r2SCAN run on GaN (P6₃mc), Ge substituting for Ga at an a-type threading edge dislocation (TED), Burgers vector 1/3⟨11-20⟩, line along [0001], glide plane (1-100), core structure: 8 ring, one defect per 10.4 Å of line finished: distance from Ge to its nearest atom (in the bulk, charge +1) = 1.88 Å, Löwdin charge of Ge (in the bulk, charge +1) = 1.26 e